Crystal; Space group; Method; Formation energy [eV per atom]
C₁₄H₁₂N₂O; P1̄, triclinic; r2SCAN+rVV10; -0.08
Sr₂Ni₂In; Cmmm, orthorhombic; r2SCAN; -0.14
GdBiCuO₄; I4mm, tetragonal; r2SCAN+U+rVV10; -2.08
TaS2I2; P-1; r2SCAN+rVV10; -0.70
Rb2Cu2CrS4; P42/mcm; r2SCAN; -0.94
Rb3K2AgF6; C2/m; r2SCAN; -2.58
IrPtAg; P4/nmm, tetragonal; r2SCAN; 0.00
LaPd₄Ga₆; P6̄m2, hexagonal; r2SCAN; -0.67
FrUCl₅; C2/m, monoclinic; r2SCAN+U; -2.18
Th(SO₄)(TeO₃); P2₁/c, monoclinic; r2SCAN+rVV10; -2.27
Cs₃KMg₂I₈; P3̄m1, trigonal; r2SCAN+rVV10; -1.49
Li₂EuSiS₄; I4̄2m, tetragonal; r2SCAN; -1.56